First-principles data

Ru2Al3 [I4/mmm], Na on Al's site, the lowest of the inequivalent sites, rich limits set by the pure elements or spontaneous vacancies, ignoring other compounds by PBEsol on r²SCAN geometries (remark: not checked against measurements) => solution energy of Na under Ru-rich conditions, relative to bulk Na 2.52 eV, solution energy of Na under Al-rich conditions, relative to bulk Na 3.64 eV
VN [P-6m2], Cl trapped at a vacancy of N, Cl next to 6 V and 8 N, including the vacancy's formation, Cl taken from HCl with release of H2, removed N referred to the pure element by DFT-r2SCAN (remark: not checked against measurements) => energy of solution ΔE_sol (ZPE not included) 5.18 eV, E_sol (with ZPE) 5.22 eV
titanium monosilicide [#62], Ni_Ti defect, chemical potentials bounded by the elemental phases or spontaneous vacancy formation, competing compounds not considered by RPBE on r²SCAN geometries (remark: not checked against measurements) => solution energy of Ni under Ti-rich conditions, relative to bulk Ni 2.13 eV, solution energy of Ni under Si-rich conditions, relative to bulk Ni 0.65 eV
Ir [Fm-3m], Y on Ir's site by PBEsol on r²SCAN geometries (remark: not checked against measurements) => E_sol(Y) vs. bulk Y -0.57 eV
Ti2CN [#141], bound Cl–vacancy pair, with the vacancy on the C site,, 6 Ti + 5 N + 7 C around Cl, one N displaced from its own site to a site of C, vacancy formation included, Cl reference Cl2(g), removed C reference pure C by DFT-r2SCAN (remark: not checked against measurements) => energy of solution ΔE_sol (ZPE not included) 1.77 eV, E_sol (with ZPE) 1.82 eV
rhenium [#194], F_i defect, minimum-energy position, CN = 4 (F–Re), via dissociation of HF into dissolved F and free H2 by DFT-r2SCAN (remark: not checked against measurements) => energy of solution ΔE_sol (ZPE not included) 4.57 eV, E_sol (with ZPE) 4.56 eV
niobium(IV) carbide [#225], Pd_Nb defect by DFT-r2SCAN (remark: not checked against measurements) => dissolution energy of Pd with elemental bulk Pd and Nb as reference states 4.62 eV
trinickel silicide [#221], Ca_Si defect, chemical potentials bounded by the elemental phases or spontaneous vacancy formation, competing compounds not considered by PBEsol on r²SCAN geometries (remark: not checked against measurements) => solution energy of Ca under Ni-rich conditions, relative to bulk Ca 1.33 eV, solution energy of Ca under Si-rich conditions, relative to bulk Ca 3.45 eV